* H/Si(110) surface, H-covered everywhere but the reaction site, reaction SiH2Cl* + H* → SiH2* + HCl(g) (elimination from an adsorbed fragment; the group's Cl leaves with the other site's H, and its Si atom bonds to that site) at two bonded surface atoms (Si-SiH2Cl and Si-H), surface cell area 1.25 nm²: HSE06-D3(BJ)//r2SCAN+rVV10 (remark: not checked against measurements; a lower path may exist) ΔE‡ 2.88 eV, reverse barrier height with respect to the products in their adsorbed state 0.59 eV
* methylated amorphous SiO2 (a model of SiOCH), with 2.8 Si-CH3 and 1.4 OH per nm², reaction O-H* + Ru(tmm)(CO)3 → O-Ru(CO)3(tmm·H)* (Ru(tmm)(CO)3 = tricarbonyl(trimethylenemethane)ruthenium), 1.45 nm² cell: optB88-vdW//r2SCAN+rVV10 (remark: r2SCAN+rVV10 missed its lab check on barriers; one patch of a glass that a learned potential made; the saddle may be that of another motion; the slab may have a lower form) activation energy Ea referenced to the adsorbed state 1.00 eV, ETS relative to the separated reactants 0.22 eV